Li2CrO3 (C2/m) was studied in r²SCAN+U, where its absolute ratio of negative- to positive-Grüneisen mode contributions to thermal expansion at room temperature, calculated with r²SCAN+U equals 0.00 %. Within r²SCAN+U, Li3CrF6 (R3) is found to have an absolute ratio of negative- to positive-Grüneisen mode contributions to thermal expansion at room temperature, calculated with r²SCAN+U of 0.00 %. Within r²SCAN+U, La5Mo4O16 (P1) is found to have an absolute ratio of negative- to positive-Grüneisen mode contributions to thermal expansion at room temperature, calculated with r²SCAN+U of 0.00 %, a r2SCAN+U full-QHA orientation-averaged linear expansion coefficient α_L(300 K) of 8.5 ppm/°C and a relaxation strength for thermoelastic damping at room temperature from r²SCAN+U of 9.56 parts per thousand. Within r²SCAN+U, Pt2TiO6 (P21212) is found to have an absolute ratio of negative- to positive-Grüneisen mode contributions to thermal expansion at room temperature, calculated with r²SCAN+U of 0.00 % and a r2SCAN+U full-QHA orientation-averaged linear expansion coefficient α_L(300 K) of 5.1 ppm/°C. Within r²SCAN+U, Mo2Si2O7 (P-31m) is found to have an absolute ratio of negative- to positive-Grüneisen mode contributions to thermal expansion at room temperature, calculated with r²SCAN+U of 68 %, a r2SCAN+U full-QHA orientation-averaged linear expansion coefficient α_L(300 K) of 0.7 ppm/°C and a relaxation strength for thermoelastic damping at room temperature from r²SCAN+U of 0.10 parts per thousand. AlTiB2O6 (C2/c) was studied in r²SCAN+U, where its absolute ratio of negative- to positive-Grüneisen mode contributions to thermal expansion at room temperature, calculated with r²SCAN+U equals 0.00 % and its r2SCAN+U full-QHA orientation-averaged linear expansion coefficient α_L(300 K) equals 6.7 ppm/°C.